DFT results

At the GGA-PBEsol level, scandium aluminate (Pm-3m) shows a formation energy from the elements of -3.0 eV/atom.
According to LDA, AgAuAl2 (Pm) ((1,1) superlattice) (remark: doubtful: it includes the strain energy of another functional's geometry) has a formation energy from the elements of -0.3 eV/atom.
At the revTPSS level, TaNbV4 (F-43m) (remark: doubtful: it includes the strain energy of another functional's geometry) shows a formation energy from the elements of -0.1 eV/atom.
According to GGA-PBEsol, Fe2CoAl4 (I4/mmm) has a formation energy from the elements of -0.4 eV/atom.
At the HSE level, SrCaAg2P2 (P-3m1) shows a formation energy from the elements of -0.8 eV/atom.
According to r²SCAN, LaAuCuGaSn (P4/nmm) ((1,1) superlattice) (remark: doubtful: it includes the strain energy of another functional's geometry) has a formation energy from the elements of -0.6 eV/atom.
At the PET-OMat-S (machine-learned potential) level, Mn2FeIr2CoAl2 (P-4m2) shows a formation energy from the elements of -0.4 eV/atom.
According to GGA-PBEsol, BaSr2Mg (P4mm) has a formation energy from the elements of 0.0 eV/atom.
According to r2SCAN+SOC, Y4Ru2Zn2BC (Pmma) ((2,2) superlattice) (remark: doubtful: it includes the strain energy of another functional's geometry) has a formation energy from the elements of -0.4 eV/atom.
According to r²SCAN, Hf3Zr3Ru4Ir2 (P4/mmm) ((1,1) superlattice) has a formation energy from the elements of -0.8 eV/atom.
According to r²SCAN, Mo2CoNi (I4/mmm) has a formation energy from the elements of 0.1 eV/atom.
According to LDA, TiPdAu (Cmmm) ((1,1) superlattice) (remark: doubtful: it includes the strain energy of another functional's geometry) has a formation energy from the elements of -0.6 eV/atom.
At the r²SCAN level, Sc3Cu2 (P-3m1) shows a formation energy from the elements of -0.1 eV/atom.
At the r²SCAN level, Cs2PdBiSb (C2/m) (2 + 2 superlattice) shows a formation energy from the elements of -0.6 eV/atom.
At the RPA@r2SCAN level, TaTiW2 (P4/mmm) ((1,1) superlattice) shows a formation energy from the elements of 0.0 eV/atom.
At the SevenNet-l3i5 (machine-learned potential) level, BaSrRuNbO6 (F-43m) ((1,1) superlattice) shows a formation energy from the elements of -2.3 eV/atom.